First-principles data

Compound, Case, Functional, Remark, Result
pristine Ru(0001), "Cl atom (bonded to 3 Ru of the surface) of reacted SiMe3Cl (split into C3H9Si (on Ru) and Cl (on Ru)), adsorbate coverage of 0.99 per nm²", r²SCAN ΔSCF on r²SCAN+rVV10 geometries, "its lab check passed, but had no case like this; other products may be lower", "Cl 2p3/2 BE (vs. E_F, one-point calibration to experiment) 198.92 eV"
clean Si(100)-p(2×2) with buckled dimers, "Cl atom (bonded to Si, and to Si of the surface) of intact adsorbed Si2Cl6, adsorbate coverage of 0.85 per nm²", PBEsol ΔSCF on r²SCAN+rVV10 geometries, "its lab check passed, but had no case like this; at best metastable, as a reacted form is lower", "E_B(Cl 2p3/2) (adsorbate-free surface E_vac = 0, calibrated to one experimental line) 204.92 eV"
(101) surface of α-cristobalite SiO2 bearing 2.4 trimethylsiloxy and 2.4 OH groups per square nanometer, "Cl atom (in Cl3Hf; bonded to Hf; one of 3 alike) of the adsorbed product of the step O-H* + HfCl4 → O-HfCl3* + HCl, adsorbate coverage of 0.61 per nm²", HSE06 ΔSCF on r²SCAN+rVV10 geometries, "its lab check passed, but had no case like this; one of several forms of this termination; the product may have lower forms", "E_B(Cl 2p3/2) (adsorbate-free surface E_vac = 0, calibrated to one experimental line) 204.52 eV"
bare α-Al2O3(0001), "Cl atom (bonded to Al, and to Al of the surface; one of 3 alike) of intact adsorbed AlCl3, coverage 0.73 per nm²", HSE06 ΔSCF on r²SCAN+rVV10 geometries, "its lab check passed, but had no case like this", "E_B(Cl 2p3/2) (adsorbate-free surface E_vac = 0, calibrated to one experimental line) 204.96 eV"
"hydroxylated monoclinic HfO2(-111), with 2.3 terminal OH and 2.3 bridging OH per nm²", "Cl atom (bonded to Zr, and to 2 Hf of the surface) of intact adsorbed ZrCl4, coverage 0.76 per nm²", PBEsol ΔSCF on r²SCAN+rVV10 geometries, "its lab check passed, but had no case like this; at best metastable, as a reacted form is lower; a bond of the surface opens", "E_B(Cl 2p3/2) (adsorbate-free surface E_vac = 0, calibrated to one experimental line) 203.57 eV"